Ti-Nb compound Ti7Nb3, (100) surface slab, around 13 Å in thickness, indices relative to the ordered structure's axes, outermost Ti exchanged for Ta | LDA | vacuum work function: 3.79 eV
hexagonal Y-Ti-Pt compound YTiPt (P-62m, hexagonal) | rVV10+SOC | enthalpy of formation: -0.78 eV atom⁻¹
rhombohedral Rh-Cu-Zn compound Rh2Cu2Zn3 (R-3m, rhombohedral), (0001) surface, thickness t = 12.0 Å | LDA (remark: doubtful: it includes the strain energy of another functional's geometry) | surface energy σ: 2.15 J m⁻²
BaZn2Sb2, (100) film, about 13 Å thick (on the ordered crystal's own axes), with Cu for the outermost Zn | PBEsol | vacuum work function: 3.80 eV